Computed values

Compound & Symmetry & Theory & Cell volume per atom [A^3/atom] \\
\hline
Mo2RuP & C2/m, No. 12 & r2SCAN meta-GGA & 14.0 \\
BaGaN & Cmcm & r²SCANh & 22.6 \\